Computed values

At the rev-vdW-DF2 level, CH2C(CH)CH adsorbed on Ru/Si-terminated CsCl-type RuSi(110) shows a d(C_ads–Si_surf), shortest of 1.84 Å, a d(C_ads–Ru_surf), shortest of 2.07 Å, a longest intra-adsorbate C-H bond length of 1.11 Å and a length of the longest C-C bond within the adsorbed species of 1.46 Å.
According to rev-vdW-DF2, CH2CHCH2 adsorbed on the (100) face of CoSi terminated by both cobalt and silicon and already bearing 15.4 silicon adatoms per square nanometer (slab cell with a surface area of 1.17 nm²) (remark: the surface itself rearranges; the layer rearranges into a higher form than its reference, and a lower one may exist) has a d(C_ads–Si_surf), shortest of 1.91 Å, a longest intra-adsorbate C-H bond length of 1.11 Å and a length of the longest C-C bond within the adsorbed species of 1.55 Å.
According to rev-vdW-DF2, CH3CH(CH2)NCHCHNCH(CH3)CH3 adsorbed on δ-Ni2Si(100) (b < a < c setting) with Ni termination has a d(C_ads–Si_surf), shortest of 1.97 Å, a d(N_ads–Ni_surf), shortest of 1.93 Å, a d(C_ads–Ni_surf), shortest of 2.09 Å, a length of the longest C-C bond within the adsorbed species of 1.54 Å and a longest intra-adsorbate C-N bond length of 1.50 Å.
According to rev-vdW-DF2, cyclo[C(CH2)CHCHCHCH]/HfSi(210) (Si termination, b < c < a) has a d(C_ads–Si_surf), shortest of 1.96 Å, a d(C_ads–Hf_surf), shortest of 2.49 Å and a length of the longest C-C bond within the adsorbed species of 1.49 Å.
According to rev-vdW-DF2, CH2CHC(ads) on TaSi2(10-12) with Si termination (remark: the surface itself rearranges) has a d(C_ads–Si_surf), shortest of 1.87 Å, a d(C_ads–Ta_surf), shortest of 2.20 Å, a length of the longest C-C bond within the adsorbed species of 1.50 Å and a longest intra-adsorbate C-H bond length of 1.11 Å.
At the rev-vdW-DF2 level, cyclo[CH2CH2CH2CH2CH2CH]/C54-TiSi2(111), Si-terminated shows a d(C_ads–Si_surf), shortest of 1.93 Å and a length of the longest C-C bond within the adsorbed species of 1.54 Å.
At the rev-vdW-DF2 level, C2H2 adsorbed on the (010) surface of NiSi with mixed Ni/Si termination (lattice parameters b < a < c) shows a d(C_ads–Si_surf), shortest of 1.86 Å, a d(C_ads–Ni_surf), shortest of 2.17 Å, a length of the C–H bond in the adsorbed state of 1.10 Å and a C-C bond length of the adsorbed species of 1.39 Å.
According to r²SCAN+rVV10, aniline adsorbed on bare β-Si3N4(0001) (coverage 0.67 per nm², intact) (remark: the surface is metastable, as it has a lower form) has a length of the shortest adsorbate-to-surface C-Si bond of 1.84 Å, a length of the shortest adsorbate-to-surface N-Si bond of 1.88 Å, a length of the shortest adsorbate-to-surface C-N bond of 1.49 Å, a maximum change in C–C bond length upon adsorption of 0.180 Å, a largest change in carbon-nitrogen bond length on adsorption of 0.071 Å and a largest change in nitrogen-hydrogen bond length on adsorption of 0.018 Å.
According to rev-vdW-DF2, CCN* on the Si-terminated RhSi(011) surface (MnP structure type, axes b < a < c) has a d(C_ads–Si_surf), shortest of 1.85 Å, a d(C_ads–Rh_surf), shortest of 2.18 Å, a d(N_ads–Si_surf), shortest of 1.87 Å, a C-C bond length of the adsorbed species of 1.34 Å and a length of the C–N bond in the adsorbed state of 1.23 Å.
At the rev-vdW-DF2 level, the CH2 adsorbate on the Si termination of hexagonal MoSi2(10-11) shows a d(C_ads–Si_surf), shortest of 1.89 Å and a length of the C–H bond in the adsorbed state of 1.10 Å.
According to rev-vdW-DF2, HCN(ads) on CoSi2(111) with Si termination has a d(C_ads–Si_surf), shortest of 1.95 Å, a d(C_ads–Co_surf), shortest of 2.07 Å, a d(N_ads–Si_surf), shortest of 1.74 Å, a d(N_ads–Co_surf), shortest of 2.04 Å, a length of the C–H bond in the adsorbed state of 1.10 Å and a length of the C–N bond in the adsorbed state of 1.31 Å.
At the rev-vdW-DF2 level, CH2CNH(ads) on NiSi2(111) with Si termination shows a d(C_ads–Si_surf), shortest of 1.96 Å, a d(C_ads–Ni_surf), shortest of 2.04 Å, a d(N_ads–Si_surf), shortest of 1.78 Å, a length of the C–H bond in the adsorbed state of 1.10 Å, a C-C bond length of the adsorbed species of 1.51 Å and a length of the C–N bond in the adsorbed state of 1.42 Å.